Calculated properties

MnCoPd3Ni3 (space group P-4m2) (-3% biaxial strain in the (001) plane) was studied in PBE, where its lattice parameter a equals 3.616 Å, its c lattice constant equals 7.787 Å, its density equals 9.934 g/cm^3, its mean nearest-neighbor separation equals 2.550 Å, its shortest center-to-vertex distance in the Pd coordination polyhedron equals 2.557 Å and its longest Pd–neighbour distance in the first coordination sphere equals 2.775 Å.